Simulation summary

Q: What does r2SCAN+DMFT at 600 K with a fixed double counting, paramagnetic give for Ti3MoC4 (space group R-3m)?
A: The paramagnetic DMFT band gap is 0.0 eV, the ratio of the DMFT effective mass to the band mass is 1.07, the γ per formula unit (DMFT) is 4.6 mJ/(mol K²), the largest DMFT instantaneous on-site magnetic moment (z component) is 1.71 μB and the DMFT long-time local moment along one axis in the paramagnetic state, maximum over sites is 0.07 μB.

Task: estimate the r2SCAN+rVV10 result for ScRhGe (space group P-62m).
Answer: K0 158 GPa

Task: estimate the r2SCAN meta-GGA result for palladium pyrophosphate (space group C2/c, monoclinic).
Answer: computed energy gap 1.2 eV

Q: What does r2SCAN meta-GGA give for BaAlH5 (space group Pna21)?
A: The energy required to liberate one H2 molecule is 0.57 eV per molecule and the first-stage gravimetric H2 release capacity is 0.89 %.

Task: estimate the the RPA on the bulk modulus (on r2SCAN's orbitals) result for Cu2ZrSn (space group Fm-3m, cubic).
Answer: B0 (RPA) 129.7 GPa

Q: What does r2SCAN meta-GGA give for Mo2GaC MAX phase?
A: The shear modulus of elasticity is 103 GPa and the E-modulus is 263 GPa.

Q: What does r2SCAN meta-GGA give for the (101) CaBe2Ge2-type BaPt2As2 surface?
A: The surface formation energy is 0.6 J m-2.

Task: estimate the r2SCAN meta-GGA result for the (100) rock salt protactinium nitride surface.
Answer: E_vac − EF 2.4 eV

Task: estimate the G0W0@r2SCAN (with r2SCAN's spin-orbit coupling added) result for Zn2SiTe4 (space group I-42m, tetragonal).
Answer: computed direct QP gap (G₀W₀+SOC) 2.61 eV and computed G₀W₀+SOC gap difference Eg(direct) − Eg(fundamental) 0.53 eV

Q: What does r2SCAN meta-GGA give for MnCuAl2 (space group P4/mmm, tetragonal)?
A: The average volume per atom is 13 Å^3/atom.

Task: estimate the r2SCAN meta-GGA result for FeCo4Ga (space group P3m1, trigonal).
Answer: K0 185 GPa

Task: estimate the r2SCAN meta-GGA result for Hf3ZrC2 (space group R-3m, rhombohedral).
Answer: D_calc 10.78 g/cm^3, decomposition energy (negative if stable) 16 meV per atom, E_coh 7.43 eV per atom and density of states at the Fermi energy 0.32 per eV per atom